Sc4GaBiN in No. 63; r²SCAN; computed bandgap energy: 0.0 eV